Simulation summary

- C54 titanium disilicide, Ag$_{Ti}$, 1 in 12: PET-OMat-S (machine-learned potential) substitution energy 3.55 eV